Calculated properties

- KOF (I4mm): r2SCAN+rVV10 ΔH$_{f}$ -1.24 eV atom⁻¹
- WSiP3 (R3m): rev-vdW-DF2 ΔH$_{f}$ -0.29 eV atom⁻¹